Formula	Method	Remark	Result
the reaction cyclo[C(C)CHCHCHCH]* + O* → cyclo[C(C)CCHCHCH]* + OH* on Ru(0001)	harmonic transition-state theory on RPBE//rev-vdW-DF2	-	lg(kf/s⁻¹) at 200 °C, site-normalised, unit coverages -5.4; lg(kf/s⁻¹) at 300 °C, site-normalised, unit coverages -2.2; lg(kf/s⁻¹) at 400 °C, site-normalised, unit coverages 0.1; log10(k_rev/s⁻¹) at 300 °C, per site at unit coverages 5.9
BH2Cl* dissociation to BHCl* + H* at the (321) surface of molybdenum	harmonic transition-state theory on optB88-vdW//rev-vdW-DF2	the same calculation in rev-vdW-DF2 missed its lab check on barriers; further bonds break past the saddle	log10(kf/s⁻¹) at 200 °C 10.9; log10(kf/s⁻¹) at 300 °C 11.4; log10(kf/s⁻¹) at 400 °C 11.8; log10(k_rev/s⁻¹) at 300 °C, per site at unit coverages 7.5; log10 of the fraction of gas-phase collisions with the surface that lead to reaction at 300 °C 0.0
surface decomposition of SiICH3* to SiCH3* + I* on the Si termination of tetragonal-phase MoSi2(112)	harmonic transition-state theory on r2SCAN+rVV10//rev-vdW-DF2	the same calculation in rev-vdW-DF2 missed its lab check on barriers; the saddle is mainly another motion than the bond's breaking	log10(kf/s⁻¹) at 200 °C 10.5; log10(kf/s⁻¹) at 300 °C 10.9; log10(kf/s⁻¹) at 400 °C 11.1
the reaction Ir(MeCp)* → Ir* + (MeCp)* on Ir(211)	harmonic transition-state theory on RPBE//rev-vdW-DF2	DFT didn't follow the whole path; the saddle is mainly another motion than the bond's breaking	log10(kf/s⁻¹) at 200 °C -2.5; log10(kf/s⁻¹) at 300 °C 0.2; log10(kf/s⁻¹) at 400 °C 2.2; log10(k_rev/s⁻¹) at 300 °C, per site at unit coverages 2.6
SiCl2F* → SiCl2* + F* on the Ni/Si-terminated NiSi(010) surface (lattice parameters b < a < c)	harmonic transition-state theory on rev-vdW-DF2	this method missed its lab check on barriers	log10(kf/s⁻¹) at 200 °C 8.0; log10(kf/s⁻¹) at 300 °C 8.8; log10(kf/s⁻¹) at 400 °C 9.4; log10(k_rev/s⁻¹) at 300 °C, per site at unit coverages 3.7
COOH* → CO* + OH* on Si-terminated C54-TiSi2(111)	harmonic transition-state theory on optB88-vdW//rev-vdW-DF2	the same calculation in rev-vdW-DF2 missed its lab check on barriers	log10(kf/s⁻¹) at 200 °C 8.0; log10(kf/s⁻¹) at 300 °C 9.1; log10(kf/s⁻¹) at 400 °C 9.8; log10(k_rev/s⁻¹) at 300 °C, per site at unit coverages -2.6
cyclo[CH2CH2CH2CH2CH2]* → cyclo[CH2CH2CH2CH2CH]* + H* on Rh(211)	harmonic transition-state theory on r2SCAN+rVV10//rev-vdW-DF2	the same calculation in rev-vdW-DF2 missed its lab check on barriers; the slab's lower magnetic state isn't used	log10(kf/s⁻¹) at 200 °C 10.7; log10(kf/s⁻¹) at 300 °C 11.0; log10(kf/s⁻¹) at 400 °C 11.2; log10(k_rev/s⁻¹) at 300 °C, per site at unit coverages 5.3; log10 of the fraction of gas-phase collisions with the surface that lead to reaction at 300 °C 0.0
scission of AlF2* into AlF* and F* on γ-TiAl(110) terminated by Al	harmonic transition-state theory on RPBE//rev-vdW-DF2	-	log10(kf/s⁻¹) at 200 °C 7.0; log10(kf/s⁻¹) at 300 °C 8.1; log10(kf/s⁻¹) at 400 °C 8.8; log10(k_rev/s⁻¹) at 300 °C, per site at unit coverages 11.6